Calculated properties

Y4N (No. 15) was studied in PBEsol, where its energy of formation equals -0.52 eV/atom.
Within PBEsol, VCrB2 (No. 38) (1/1 superlattice) is found to have a density of states within about 0.4 eV of the Fermi level of 0.533 states/eV per atom.